With PET-MAD-S 1.6 (machine-learned potential), we obtain for BaSr3Ni4Si4 (I4mm) (remark: without LO-TO splitting) a highest-frequency Γ mode without LO–TO splitting of 345 cm-1. With PBEsol, we obtain for In3Ga5P2As6 (R3m) ((0001)-plane biaxial strain: +1.6%) (remark: without LO-TO splitting) a highest-frequency Γ mode without LO–TO splitting of 344 cm-1. Calculations on Sc2Ru3In (Cmmm) with HSE12s (remark: without LO-TO splitting) yield a highest-frequency Γ mode without LO–TO splitting of 267 cm-1. With PET-OMAD-S (machine-learned potential), we obtain for LaPtIn3 (I4mm) (remark: doubtful: it relaxed to a cell whose proportions differ from the given one's by over 8%; without LO-TO splitting) a highest-frequency Γ mode without LO–TO splitting of 191 cm-1.